{"compound": "HgZnS2", "space_group": "P3m1", "method": "PBEsol", "lowest optical phonon at the zone centre (negative if imaginary) [cm⁻¹]": 36.73}
{"compound": "ordered In0.75Ga0.25Se0.75S0.25", "space_group": "P3m1", "method": "PBE+D3(BJ)", "lowest optical phonon at the zone centre (negative if imaginary) [cm⁻¹]": 19.53}
{"compound": "InBN2", "space_group": "P-4m2", "method": "PBE+D3(BJ)", "lowest optical phonon at the zone centre (negative if imaginary) [cm⁻¹]": 243.6}
{"compound": "Y5N3P2", "space_group": "R-3m", "method": "PET-OMat-S (machine-learned potential)", "lowest optical phonon at the zone centre (negative if imaginary) [cm⁻¹]": 77.16}
{"compound": "wurtzite BN", "system": "(10-10) in-plane biaxial strain of -1%", "method": "PET-OMat-S (machine-learned potential)", "lowest optical phonon at the zone centre (negative if imaginary) [cm⁻¹]": 454.2}
{"compound": "Ti2TaCo6Al3", "space_group": "Pmm2", "method": "EAM (force field)", "lowest optical phonon at the zone centre (negative if imaginary) [cm⁻¹]": 70.22}
{"compound": "Sb2Se2Te", "space_group": "R-3m", "system": "(0001) in-plane biaxial strain of +3%", "method": "PBE+D3", "lowest optical phonon at the zone centre (negative if imaginary) [cm⁻¹]": 54.42}
{"compound": "MgAuSn", "space_group": "F-43m", "system": "on the lattice of MgCuSn", "method": "PET-OMAD-S (machine-learned potential)", "lowest optical phonon at the zone centre (negative if imaginary) [cm⁻¹]": 173.0}
{"compound": "HfNbNi2", "space_group": "P4/mmm", "method": "SevenNet-l3i5 (machine-learned potential)", "lowest optical phonon at the zone centre (negative if imaginary) [cm⁻¹]": 75.46}
{"compound": "ordered Ge0.2Si0.8C", "space_group": "R3m", "method": "SevenNet-0 (machine-learned potential)", "lowest optical phonon at the zone centre (negative if imaginary) [cm⁻¹]": 115.8}
{"compound": "Cs2AgYBr6", "space_group": "P4/mmm", "method": "PET-OMat-S (machine-learned potential)", "lowest optical phonon at the zone centre (negative if imaginary) [cm⁻¹]": 12.89}
{"compound": "Ga2NP", "space_group": "P-4m2", "system": "under uniaxial strain of -1.2% in the [100] direction", "method": "PBE", "lowest optical phonon at the zone centre (negative if imaginary) [cm⁻¹]": 126.2}
{"compound": "t-ZrO2", "system": "under uniaxial strain of +3% in the [001] direction", "method": "rigid-ion Morse (force field)", "remark": "doubtful: this method may have relaxed the cell to another structure than the given one", "lowest optical phonon at the zone centre (negative if imaginary) [cm⁻¹]": 404.4}
{"compound": "hcp Cu", "method": "GFN1-xTB (tight binding)", "lowest optical phonon at the zone centre (negative if imaginary) [cm⁻¹]": 66.56}
{"compound": "YSeH", "space_group": "P-6m2", "system": "(0001) in-plane biaxial strain of +1%", "method": "PBE", "lowest optical phonon at the zone centre (negative if imaginary) [cm⁻¹]": 175.8, "mean electronic relative permittivity": 8.770, "long-wavelength refractive index (mean over directions)": 2.961}
{"compound": "PbZn5S3Se3", "space_group": "P3m1", "method": "MACE-MPA-0 (machine-learned potential)", "lowest optical phonon at the zone centre (negative if imaginary) [cm⁻¹]": 11.79}